{"formula": "low cristobalite (silica)", "xc": "PBEsol", "energy relative to the C2/c structure [meV/atom]": -3.03}
{"formula": "In2 Zn1", "sg": "I4/mcm", "xc": "PBE", "density of states within about 0.2 eV of the Fermi level [states/eV per atom]": 0.393}